Simulation summary

| Compound | Symmetry | System | Functional | Remark | Relaxed interlayer distance between layers 1 and 2 from the top [Å] | Relaxed interlayer distance between layers 2 and 3 from the top [Å] |
|---|---|---|---|---|---|---|
| cubic Rh | Fm$\bar{3}$m | unsupported (111) film with a thickness of 0.66 nm, made, thickness: 3 atomic layers, adsorbate: F (ordered, top side only), coverage: 8 atoms/nm² | r²SCAN | - | 2.116 | 2.155 |
| RuAl | Pm-3m | free-standing 0.63 nm thick (110) film, 3 atomic layers, with 7.9 O atoms/nm² adsorbed in an ordered layer on the top face | r²SCAN | magnetic here, unlike the bulk, perhaps spuriously | 2.162 | 2.086 |